Task: estimate the v2-sregTM result for Ga$_{3}$Al$_{2}$N$_{4}$P (R3m, rhombohedral) (+1% biaxial strain parallel to (10$\bar{1}$0)).
Answer: electronic density of states near the Fermi level (within about 0.2 eV) 0.066 states/eV per atom

Q: What does LAK give for TaMo$_{2}$ intermetallic (Cmmm, orthorhombic)?
A: The electronic density of states near the Fermi level (within about 0.2 eV) is 0.462 states/eV per atom.

Task: estimate the rSCAN result for Sn4Si3C (P3m1) (+0.75% biaxial strain in the (0001) plane).
Answer: electronic density of states near the Fermi level (within about 0.2 eV) 0.084 states/eV per atom

Task: estimate the OFR2 result for the calcium copper silicide Ca$_{2}$CuSi (Amm2, orthorhombic).
Answer: electronic density of states near the Fermi level (within about 0.2 eV) 0.526 states/eV per atom and Fermi-surface average of v$_{F}$ 3.859 10⁵ m/s

Task: estimate the OFR2 result for SrBa2Zn2Ga2 (R-3m).
Answer: electronic density of states near the Fermi level (within about 0.2 eV) 0.824 states/eV per atom

Q: What does WC give for NbCu3 (P63/mmc)?
A: The electronic density of states near the Fermi level (within about 0.2 eV) is 0.948 states/eV per atom.

Task: estimate the mBEEF result for HfZrMoRh intermetallic (P4mm, tetragonal) (under 9 GPa pressure).
Answer: electronic density of states near the Fermi level (within about 0.2 eV) 0.792 states/eV per atom and Fermi-surface average of v$_{F}$ 3.477 10⁵ m/s

Task: estimate the BEEF-vdW result for In$_{4}$NP$_{3}$ (R3m, rhombohedral) (+2% biaxial strain parallel to (0001)) (remark: doubtful: the average over energy may be far from the value at the Fermi level itself, and can even change the other way).
Answer: electronic density of states near the Fermi level (within about 0.2 eV) 0.055 states/eV per atom

Task: estimate the DFT (PBEsol) result for ScPdCoGa intermetallic (F$\bar{4}$3m, cubic) (remark: not the ground state).
Answer: electronic density of states near the Fermi level (within about 0.2 eV) 0.576 states/eV per atom, Fermi-surface average of v$_{F}$ 3.905 10⁵ m/s, degree of spin polarisation around E$_{F}$ -1.47 %, G$_{VRH}$ 42.87 GPa, Young's modulus (Voigt–Reuss–Hill average) 117.2 GPa and elastic stiffness coefficient c$_{11}$ 171.5 GPa

Q: What does BEEF-vdW give for the tantalum tungsten nitride TaWN$_{2}$ (Cmc2$_{1}$, orthorhombic)?
A: The electronic density of states near the Fermi level (within about 0.2 eV) is 0.450 states/eV per atom.

Task: estimate the DFT-LDA result for the yttrium titanium niobium germanide Y$_{2}$TiNbGe$_{2}$ (P$\bar{4}$m2, tetragonal).
Answer: electronic density of states near the Fermi level (within about 0.2 eV) 0.966 states/eV per atom and highest spin magnetic moment among all atomic sites 0.000 Bohr magnetons

Q: What does DFT (r2SCAN) give for YZrSnC (P-6m2) (on the lattice of ScZrSnC)?
A: The electronic density of states near the Fermi level (within about 0.2 eV) is 0.274 states/eV per atom.